Computed values

We ran DFT (r2SCAN) on Pb at the Hf position in monoclinic HfO2 and found that its lead Bader net charge at a total defect charge of 0 is 2.23 e and its lead Bader net charge at a total defect charge of -2 is 1.43 e.
We ran DFT (r2SCAN) on Pb on Ga's site in wurtzite GaN in P63mc (remark: this charge state isn't settled) and found that its lead Bader net charge at a total defect charge of +1 is 1.62 e and its lead Bader net charge at a total defect charge of -1 is 1.01 e.
When Pb at the Ge position in zinc-blende GeSi is calculated with DFT (r2SCAN), the lead Bader net charge at a total defect charge of 0 is -0.13 e.
We ran DFT (r2SCAN) on Pb at the Hf position in HfZrO4 in P-1 (ordered alloy) and found that its lead Bader net charge at a total defect charge of 0 is 2.23 e and its lead Bader net charge at a total defect charge of -2 is 1.43 e.
When Pb on Ga's site in α-Ga2O3 in R-3c is calculated with DFT (r2SCAN), the lead Bader net charge at a total defect charge of +1 is 2.20 e, the lead Bader net charge at a total defect charge of 0 is 1.74 e and the lead Bader net charge at a total defect charge of -1 is 1.39 e.
When Pb at the Zr position in monoclinic ZrO2 is calculated with DFT (r2SCAN) (remark: this charge state isn't settled), the lead Bader net charge at a total defect charge of +2 is 2.22 e.